compound; symmetry; system; functional; remark; result
TlBiF4; R-3m; -; SevenNet-l3i5 (machine-learned potential); -; incompressibility 45 GPa
CaLaRhCo; Amm2; -; r2SCAN; doubtful: it relaxed to a cell whose proportions differ from the given one's by over 8%; net magnetic moment μ 0.37 μ_B/atom
HfOTe; P4/nmm; -; MGGAC; -; calculated energy band gap 1.33 eV
Ag2AuIn; P4/mmm; -; rev-vdW-DF2; -; E_form -0.09 eV/atom
Sr4Mg2Sb3As; Cm; -; r2SCAN; -; electron band mass 0.33 m_0
La3Tl3S3TeSe2; Cm; +3.6% shear strain between [100] and [010]; PBEsol; without LO-TO splitting; highest phonon wavenumber at q = 0 (without LO–TO splitting) 225 cm⁻¹
LiYI4; C2/m; -; r2SCAN+D3(BJ); -; frequency of the lowest Γ-point optical mode (negative values denote imaginary frequencies) 46.76 cm⁻¹
CsNa5Bi2; P3m1; -; PET-MAD-S 1.6 (machine-learned potential); -; "Voigt–Reuss–Hill shear modulus 9.03 GPa; E_VRH 21.81 GPa; C11 34.04 GPa; C12 9.82 GPa; C13 3.37 GPa; C33 18.26 GPa"
Ni2AgSb; Fm-3m; on the lattice of Ni2CuSb; r2SCAN; -; "density of states N(E) averaged over approximately E_F ± 0.2 eV 0.429 states/eV per atom; average band velocity magnitude at E_F 7.406 10⁵ m/s; maximum spin magnetic moment on a single atom 0.000 Bohr magnetons; free-carrier plasma energy averaged over all directions 7.031 eV; direction-averaged ρλ 7.588 10⁻¹⁶ Ω m²"
SnGe; R-3m; -; MS0; -; cell volume per atom 28.9 Å³/atom
HfZrRu2Sb2; P-4m2; +2.4% uniaxial strain along [110]; HSEsol; -; calculated energy band gap 0.00 eV
SrMg2Pd; R3m; -; PBEsol; -; E_form -0.33 eV/atom